DFT results

[PBEsol ΔSCF on r2SCAN+rVV10 geometries] fluorinated m-HfO₂(1̄11) at a coverage of 18.3 F atoms nm⁻², O atom (bonded to C, and to Hf of the surface) of intact adsorbed CF3COOH, coverage 0.76 per nm² (remark: its lab check passed, but had no case like this; the surface is metastable, as it has a lower form; a bond of the surface opens): binding energy E_b of the oxygen 1s level with respect to the vacuum level of the surface without adsorbates (calibrated to one measured line) = 539.81 eV, O 1s core-level shift with respect to the substrate line = 1.98 eV